crystal, symmetry, case, theory, remark, result
otherwise H-passivated (110) surface of Si, -, "band of the antisymmetric Ge-H stretch of GeH3 bonded to Si (one mode per cell) at the reacting site after the step Ge2H6(g) → GeH3* + GeH3* (at two bonded surface atoms (bare Si and bare Ge)), lateral cell size 1.3 nm²", rev-vdW-DF2, the product may have lower forms, harmonic wavenumber 2049 cm-1
cubic ZrN, Fm-3m, "under equibiaxial tensile strain in the (110) plane, relaxed along the normal", r2SCAN, past the first instability in r2SCAN, distance between the Zr-N neighbours that the load stretches most (at 22% biaxial strain) 2.797 Å; distance between the Zr-N neighbours that the load stretches most (at 24% biaxial strain) 2.843 Å; distance between the Zr-N neighbours that the load stretches most (at 26% biaxial strain) 2.889 Å; distance between the Zr-N neighbours that the load stretches most (at 28% biaxial strain) 2.935 Å; distance between the Zr-N neighbours that the load stretches most (at 30% biaxial strain) 2.981 Å